Tc-substituted 2H-MoSe₂ (P63/mmc, 4.17% of Mo replaced, N_Tc = 6.7×10²⁰ cm⁻³), layered bulk, q = 0 dopants in a periodic supercell, cell fixed at the host r2SCAN+rVV10 lattice, dopant site mm2, spin-orbit coupling not included by LAK on r²SCAN+rVV10 geometries (remark: not checked against measurements; another form is close in energy, and other methods may prefer it) => computed band center of the majority-spin Tc d states within the gap relative to E_VBM 0.60 eV, computed E_d,min − E_V for the majority-spin Tc d level in the gap 0.49 eV, computed E_top(Tc d, majority spin, in gap) − E_VBM 0.66 eV, filling of the majority-spin Tc d level in the gap 100 %, share on Tc of the majority-spin Tc d level in the gap 28 %